[r2SCAN meta-GGA] Ti3MoSi2 [Fmm2]: maximum distance from Ti to its first-shell neighbors = 3.295 Å
[r2SCAN meta-GGA] alpha-TiPt, (001) in-plane biaxial strain of -2%: maximum distance from Ti to its first-shell neighbors = 2.965 Å, (001) out-of-plane strain = 1.564 %